DFT results

When MoTl₂F₅ [No. 15] is calculated with r2SCAN+U, the bulk modulus is 31 GPa.
When Ga₃LaBaO₇ [No. 35] is calculated with HSE06, the calculated band gap is 5.13 eV.
When Rh₃SrP₂ [No. 12] is calculated with PBEsol, the volume is 15.8 Å³ per atom.
When a dilute Mo solute in ZrTi5C3 [C2/m] is calculated with r2SCAN, the heat of solution of Mo is 0.09 eV, the heat of solution of Mo at saturation is 0.35 eV and the change of volume by one atom of Mo is -8.4 Å³.
When Nb3Se2 [P-3m1] is calculated with r2SCAN+D4, the density is 7.04 g/cm³, the energy above competing phases is 296 meV/atom and the states at Fermi level is 0.63 per eV per atom.
When PbSr₃O₄ [No. 31] is calculated with r2SCAN, the net magnetic moment is 0.00 μB per atom.
We ran r2SCAN+rVV10 on the (112) facet of AlMg₂AgS₄ [No. 121] and found that its surface energy is 0.88 J/m².
We ran r2SCAN+rVV10 on TlAsO3 [R-3] and found that its bulk modulus is 43 GPa.
When the (210) facet of ReNbTa₂ [No. 225] is calculated with r2SCAN, the work function is 4.07 eV.
We ran r2SCAN+rVV10 on CaEu2Ga [P4/mmm] and found that its bulk modulus is 25 GPa.
When InGa2N3 [Cmc21] is calculated with r2SCANh, the formation energy is -0.47 eV per atom.
When Cs2PbTe2 [P21/c] is calculated with r2SCAN, the formation energy is -0.97 eV per atom.